hcp yttrium by r2SCAN+D4 => magnetic moment per atom 0.7 μ_B/atom